Calculated properties

## K₂VO₂(AsO₄) in No. 26
DFT (r2SCAN) results
ΔEf: -2.1 eV atom⁻¹

## Nb4NiB5 in Cmcm
DFT-PBE results
ΔEf: -0.7 eV atom⁻¹